rev-vdW-DF2 gives CH$_{3}$CH$_{2}$I* → CH$_{3}$CHI* + H* on Ru(0001) already carrying 4.9 × 10¹⁴ I adatoms/cm² (in-plane cell area 1.02 nm²) (remark: this method missed its lab check on clean surfaces' barriers; the clean surface's value is doubtful) a transition-state energy relative to that on the clean surface, both referenced to the gas phase of 1.57 eV. rev-vdW-DF2 predicts that the surface reaction Si$_{3}$H$_{8}$* → SiH$_{3}$SiHSiH$_{3}$* + H* over MnP-structured RhSi(011), Si-terminated, axes b < a < c, with a preadsorbed F density of 10.1 per nm² (in-plane cell area 1.58 nm²) (remark: this method missed its lab check on clean surfaces' barriers; the layer has a lower arrangement that the search missed; the surface itself rearranges; counts from the reactant's rearranged layer; the top may be too high, as its layer is in a higher form than the reactant's; may include a further rebuilding of the surface; the clean surface was searched harder than the layer; DFT didn't follow the whole path; it binds differently on the clean surface) has a transition-state energy relative to that on the clean surface, both referenced to the gas phase of -0.59 eV. rev-vdW-DF2 predicts that the reaction SiH3N(CH3)2* → SiH2N(CH3)2* + H* on Si-terminated PtSi(011) (axes b < a < c) precovered with 3.8 PF3 per nm² (in-plane cell area 1.58 nm²) (remark: this method missed its lab check on clean surfaces' barriers; counts from the reactant's rearranged layer) has a transition-state energy relative to that on the clean surface, both referenced to the gas phase of 0.50 eV. rev-vdW-DF2 predicts that the surface step Al(CH$_{3}$)$_{3}$(ads) → Al(CH$_{3}$)$_{2}$(ads) + CH$_{3}$(ads) on Al/Co-terminated CoAl(110) with a preadsorbed CH$_{3}$ coverage of 6.6 nm⁻² (in-plane cell area 0.91 nm²) (remark: this method missed its lab check on clean surfaces' barriers; the layer rearranges into a higher form than its reference, and a lower one may exist; only an estimate, as no saddle converged; it binds differently on the clean surface; DFT didn't follow the whole path; the clean surface's value is doubtful) has a transition-state energy relative to that on the clean surface, both referenced to the gas phase of 2.43 eV. rev-vdW-DF2 predicts that the reaction Ti(N(CH3)2)2Cl2* → Ti(N(CH3)2)2Cl* + Cl* on Al-terminated Al3Ti(110) precovered with 17.9 Ti per nm² (in-plane cell area 1.4 nm²) (remark: this method missed its lab check on clean surfaces' barriers; the surface itself rearranges; the program warned about an electronic state; the layer rearranges into a lower form than its reference) has a transition-state energy relative to that on the clean surface, both referenced to the gas phase of -4.12 eV. optB88-vdW//rev-vdW-DF2 gives the reaction SiHCl3* → SiHCl2* + Cl* on Ru/Si-terminated CsCl-type RuSi(110) precovered with 2.1 tmm per nm² (0.97 nm² cell, tmm: trimethylenemethane) (remark: the same calculation in rev-vdW-DF2 missed its lab check on clean surfaces' barriers; the clean surface's value is doubtful) a transition-state energy relative to that on the clean surface, both referenced to the gas phase of -0.14 eV. RPBE//rev-vdW-DF2 gives the reaction Mo((CH3)3CN)2(N(CH3)2)2* → Mo(CH3C(CH2)(CH3)N)((CH3)3CN)(N(CH3)2)2* + H* on Si-terminated tetragonal MoSi2(112) precovered with 1.8 (CH3)3CN per nm² (in-plane cell area 1.65 nm²) (remark: the surface itself rearranges; it binds differently on the clean surface) a transition-state energy relative to that on the clean surface, both referenced to the gas phase of 3.11 eV. r2SCAN+rVV10//rev-vdW-DF2 gives the reaction Rh(Me-amd)(CO)2* → Rh(CO)2* + Me-amd* on Rh(111) precovered with 10.2 O per nm² (1.57 nm² cell, Me-amd: N,N'-dimethylacetamidinate) (remark: the same calculation in rev-vdW-DF2 missed its lab check on clean surfaces' barriers; DFT didn't follow the whole path; the slab's lower magnetic state isn't used; it binds differently on the clean surface) a transition-state energy relative to that on the clean surface, both referenced to the gas phase of 2.39 eV.